m-hafnium dioxide, hydrogen–aluminum complex (H$_\text{i}$–Al$_\text{Hf}$), N↑ − N↓ equivalent to 1 μB at q = -1 and 0 μB at q = -2, higher-lying local minimum at q = -2
functional: hybrid DFT (HSE06)
remark: one charge is never the lowest (negative U); a lower electronic state was found; one charge would lose its carrier to a band; depends on the cell's size; the host also self-traps holes; such energies were too low in their lab check
vertical emission energy for radiative hole capture at charge state -2: 4.96 eV

beta-Si3N4 (space group P63/m), As on Si's site, net spin 1 μB at charge 0 and 0 μB at charge -1, in a metastable form at charge 0
functional: DD-r2SCAN
remark: it has rearranged away from the named sites; one charge is never the lowest (negative U); such values missed their lab check
vertical emission energy for radiative capture of an electron by the defect in charge state 0: 3.58 eV
vertical optical ionization energy, electron to the conduction band, initial charge state -1: 5.55 eV
vertical emission energy for radiative hole capture at charge state -1: 1.40 eV
Franck-Condon photoionization energy for hole release from charge 0: 3.37 eV

silicon, fluorine–vacancy complex (F$_\text{i}$–Va$_\text{Si}$), net spin moment: 1 μB for charge 0, 2 μB for charge -1
functional: DD-r2SCAN
remark: a lower electronic state was found; the spin is unsure; such values missed their lab check
vertical emission energy for radiative capture of an electron by the defect in charge state 0: 0.08 eV
vertical optical ionization energy, electron to the conduction band, initial charge state -1: 0.42 eV
vertical emission energy for radiative hole capture at charge state -1: 0.73 eV
Franck-Condon photoionization energy for hole release from charge 0: 1.07 eV

wurtzite GaN (space group P63mc), Tc on Ga's site, net spin 2 μB at charge +2 and 1 μB at charge +1
functional: HISS
remark: such values missed their lab check
vertical emission energy for radiative capture of an electron by the defect in charge state +2: 1.78 eV
vertical optical ionization energy, electron to the conduction band, initial charge state +1: 2.98 eV
vertical emission energy for radiative hole capture at charge state +1: 1.08 eV
Franck-Condon photoionization energy for hole release from charge +2: 2.27 eV

β-gallia (space group C2/m, no. 12), vacant gallium site (Va$_\text{Ga}$), at the Ga site with 4 O neighbors (average distance 1.84 Å), spin moment 2 μB in the +1 charge state and 1 μB in the 0 charge state
functional: HISS
remark: the same atoms are lower as another defect; one charge is never the lowest (negative U); the host also self-traps holes; such values missed their lab check
vertical emission energy for radiative hole capture at charge state 0: 0.90 eV
Franck-Condon photoionization energy for hole release from charge +1: 3.88 eV

α-quartz SiO2 (space group P3221), Pd on Si's site, net spin 1 μB at charge -1 and 0 μB at charge -2, in a metastable form at charge -2
functional: HISS
remark: a lower electronic state was found; a lower state was found; such values missed their lab check
vertical emission energy for radiative capture of an electron by the defect in charge state -1: 1.86 eV
vertical optical ionization energy, electron to the conduction band, initial charge state -2: 4.52 eV
vertical emission energy for radiative hole capture at charge state -2: 4.45 eV
Franck-Condon photoionization energy for hole release from charge -1: 7.11 eV

ordered Hf$_{0.5}$Zr$_{0.5}$O$_{2}$ (space group Pc, no. 7), substitutional manganese on the hafnium site (Mn$_\text{Hf}$), net spin moment: 2 μB for charge +1, 3 μB for charge 0
functional: hybrid DFT (HSE06)
remark: the spin is unsure; may be a broken-symmetry spin state; such energies were too low in their lab check
vertical emission energy for radiative capture of an electron by the defect in charge state +1: 3.59 eV

IGZO (space group P2/m, no. 10), substitutional platinum on the gallium site (Pt$_\text{Ga}$), cation-ordered cell, M = 1 μB at charge +2, M = 0 μB at charge +1
functional: DFT (r2SCAN)
remark: one charge would lose its carrier to a band; such energies were too low in their lab check
vertical emission energy for radiative capture of an electron by the defect in charge state +2: 1.22 eV
Franck-Condon photoionization energy for hole release from charge +2: 0.57 eV

alpha-Al2O3 (space group R-3c), interstitial Rh, net spin 2 μB at charge +1 and 1 μB at charge 0
functional: HISS
remark: such values missed their lab check
vertical emission energy for radiative capture of an electron by the defect in charge state +1: 0.95 eV
vertical optical ionization energy, electron to the conduction band, initial charge state 0: 5.36 eV
vertical emission energy for radiative hole capture at charge state 0: 4.08 eV
Franck-Condon photoionization energy for hole release from charge +1: 8.49 eV

indium(III) phosphide, substitutional iron on the indium site (Fe$_\text{In}$), net spin moment: 5 μB for charge 0, 4 μB for charge -1
functional: DD-r2SCAN
remark: this level is far from its measurements; such values missed their lab check
vertical emission energy for radiative capture of an electron by the defect in charge state 0: 0.55 eV
vertical optical ionization energy, electron to the conduction band, initial charge state -1: 0.77 eV
vertical emission energy for radiative hole capture at charge state -1: 0.71 eV
Franck-Condon photoionization energy for hole release from charge 0: 0.93 eV

4H-silicon carbide, substitutional platinum on the silicon site (Pt$_\text{Si}$), Si(h) site, total magnetization 1 μ_B (q = +1) and 2 μ_B (q = 0)
functional: hybrid DFT (HSE06)
remark: the spin is unsure; such energies were too low in their lab check
vertical emission energy for radiative capture of an electron by the defect in charge state +1: 1.70 eV
vertical optical ionization energy, electron to the conduction band, initial charge state 0: 2.29 eV
vertical emission energy for radiative hole capture at charge state 0: 0.85 eV
Franck-Condon photoionization energy for hole release from charge +1: 1.44 eV

zinc-blende Si$_{0.5}$Ge$_{0.5}$, substitutional manganese on the silicon site (Mn$_\text{Si}$), ordered compound, not a random alloy, M$_{tot}$(q = +1) = 2 μB, M$_{tot}$(q = 0) = 3 μB
functional: hybrid DFT (HSE06)
remark: may be a broken-symmetry spin state; such energies were too low in their lab check
vertical emission energy for radiative capture of an electron by the defect in charge state +1: 0.94 eV
vertical optical ionization energy, electron to the conduction band, initial charge state 0: 1.09 eV
Franck-Condon photoionization energy for hole release from charge +1: 0.15 eV

monoclinic zirconium oxide (space group P2$_{1}$/c, no. 14), substitutional rhodium on the zirconium site (Rh$_\text{Zr}$), net spin moment: 1 μB for charge 0, 0 μB for charge -1
functional: DD-r2SCAN
remark: the host also self-traps holes; such values missed their lab check
vertical emission energy for radiative hole capture at charge state -1: 1.36 eV
Franck-Condon photoionization energy for hole release from charge 0: 3.02 eV